First-principles data

bare TiN(100) vs. amorphous SiO$_2$ (4.1 OH nm⁻²), initial uptake of tricarbonyl(1,3-cyclohexadiene)ruthenium after the inhibitor (dimethylamino)trimethylsilane (100 Pa; a full layer wherever it stays), 10 Pa precursor partial pressure by transition-state theory on r²SCAN+rVV10 (no better than guessing on published processes) (remark: this method missed its lab check on sticking probabilities; first steps on ideal surfaces, not a film's selectivity; one patch of a glass that a learned potential made; the limits are for a further step that takes 1 s or no time; the slab has a lower form; this approach missed its lab check on selectivity; uptake on SiO2 is rough; uptake on TiN(100) may be too high) => lower limit of lg(r_TiN(100)/r_SiO$_2$) at 150 °C 23.9, lower limit of lg(r_TiN(100)/r_SiO$_2$) at 250 °C 19.1, upper limit of the common logarithm of the ratio of the uptake rate on the (100) surface of TiN to that on SiO$_2$ at 150 °C 53.8, upper limit of the common logarithm of the ratio of the uptake rate on the (100) surface of TiN to that on SiO$_2$ at 250 °C 45.1